First-principles data

[LDA] NbTa2Si6 (space group C222): formation energy = -0.59 eV/atom
[PBEsol] TiZrCa2O6 (space group P4/mmm): formation energy = -3.19 eV/atom
[PBE] Al2LuYO6 (space group P-3m1): formation energy = -3.21 eV/atom
[PBEsol] ZnIn2GeO6 (space group P-6m2): formation energy = -1.49 eV/atom
[r2SCAN] WScSiGe (space group Pmc2_1) (remark: doubtful: it includes the strain energy of another functional's geometry): formation energy = -0.20 eV/atom
[rVV10] MnNBr (space group P-6m2) (remark: not the ground state): formation energy = -0.18 eV/atom
[PBEsol] Ni3GeSi2 (space group Pm): formation energy = -0.44 eV/atom
[LDA] Sn2Cd6Se7Te (space group Pm): formation energy = -0.42 eV/atom
[PBEsol] PbTi2CN2 (space group P3m1): formation energy = -0.61 eV/atom
[PBE+U] In6Ni3Eu (space group Pmmn): formation energy = -0.26 eV/atom
[PBE] Ni12PdCoMn2 (space group I4/mmm) (remark: doubtful: it includes the strain energy of another functional's geometry): formation energy = -0.02 eV/atom
[PBE+D3(BJ)] AlB3P4 (space group P-6m2): formation energy = 0.45 eV/atom
[PBE] PdGe (palladium monogermanide) (space group P6_3/mmc), relaxed from the NiAs structure type: formation energy = -0.36 eV/atom
[PBE+U] AgFeF4 (space group P21/c): formation energy = -2.19 eV/atom
[PBE] SnTiBa2O6 (space group P4/mmm) (remark: doubtful: it includes the strain energy of another functional's geometry): formation energy = -2.61 eV/atom
[AM05] SiGe (space group P6_3/mmc) (remark: doubtful: it includes the strain energy of another functional's geometry): formation energy = 0.27 eV/atom
[PBEsol] Fe2NF2Cl (space group Pmmm) (remark: not the ground state): formation energy = -0.92 eV/atom
[SevenNet-l3i5 (machine-learned potential)] Pb4HgSnSe6 (space group P-3m1): formation energy = -0.46 eV/atom
[PET-OMat-S (machine-learned potential)] GaSc3Y3N7 (space group R3m): formation energy = -1.56 eV/atom
[PBEsol] Al2YLaO6 (space group P-3m1) (remark: doubtful: it includes the strain energy of another functional's geometry): formation energy = -3.19 eV/atom
[PBEsol] AgTa2 (space group Cmmm) (remark: doubtful: it includes the strain energy of another functional's geometry): formation energy = 0.28 eV/atom
[PBEsol] B6P5As (space group Cm): formation energy = -0.36 eV/atom
[PBEsol] Sc2GaAlN4 (space group P4/mmm): formation energy = -1.30 eV/atom
[PBE+U] K2TlCrF6 (space group Fm-3m): formation energy = -2.86 eV/atom